Computed values

cubic CrGe [P213], +0.5% biaxial strain in the (001) plane by DFT-r2SCAN => volumetric mass density 7.387 g/cm3, average nearest-neighbour interatomic distance 2.473 Å, shortest Ge nearest-neighbour distance 2.473 Å, largest Ge–ligand distance in the first coordination shell 2.991 Å, strain perpendicular to the (001) plane -0.238 %
tetragonal NaCuC2 [P4/mmm], -2% biaxial strain in the (110) plane by DFT-PBEsol => calculated lowest direct band-gap energy E_dir 0.802 eV
tetragonal SrCaHf2N4 [P4mm] by DFT (LDA) (remark: doubtful) => electron effective mass 0.29 m_0
cubic TiFe4Pd [F-43m], on the lattice of ZrFe4Pd by DFT-PBEsol (remark: doubtful) => wavenumber of the lowest-lying optical phonon at the Brillouin zone centre (negative if imaginary) 131.6 cm^-1
rhombohedral In3GaP2Sb2 [R3m], +1.2% biaxial strain in the (0001) plane by DFT-PBEsol => wavenumber of the lowest-lying optical phonon at the Brillouin zone centre (negative if imaginary) 30.05 cm^-1
monoclinic Ag2Al2Se3Te [C2], -3% biaxial strain in the (001) plane, other dimensions held by optB86b-vdW => calculated band-gap energy 1.35 eV
cubic Mg6SiO8 [Fm-3m] by PET-OMat-S (machine-learned potential) => wavenumber of the lowest-lying optical phonon at the Brillouin zone centre (negative if imaginary) 208.7 cm^-1, directionally averaged lattice thermal conductivity κ_L at room temperature 13.96 W/mK, average lattice thermal conductivity of the isotopically pure crystal at room temperature 14.34 W/mK
Ti2CuAl3 [R-3m], +2.25% biaxial strain in the (11-20) plane by DFT (LDA) => net magnetization 0.00 μB/atom
Ta2FeCoNi4 [Cmmm] by DFT-HSE06 (remark: doubtful: the cell isn't fully relaxed) => net magnetization 0.56 μB/atom
cubic Ba2ZrGeO6 [Fm-3m] by DFT-r2SCAN => G_Hill 107.3 GPa, polycrystalline Young's modulus (Hill) 267.3 GPa, C11 297.6 GPa, C12 113.8 GPa, C44 118.9 GPa
MgTiNi2 [Fm-3m] by DFT (LDA) => average volume per atom 12.7 Å³/atom
monoclinic BaAsBS4 [C2/m] by SCAN => calculated band-gap energy 2.47 eV
trigonal Ta2CN [P3m1] by DFT-r2SCAN => wavenumber of the lowest-lying optical phonon at the Brillouin zone centre (negative if imaginary) 91.28 cm^-1
rhombohedral La2GeTiO6 [R-3] by DFT-HSE06 => calculated lowest direct band-gap energy E_dir 2.367 eV
WFe2Ni [P4/mmm] by PET-OMat-S (machine-learned potential) (remark: without LO-TO splitting) => maximum zone-center phonon frequency (no LO-TO splitting) 270 cm^-1
monoclinic OsRuSb4 [P2/m] by GW (G₀W₀@HSE06) => calculated lowest direct band-gap energy E_dir 1.232 eV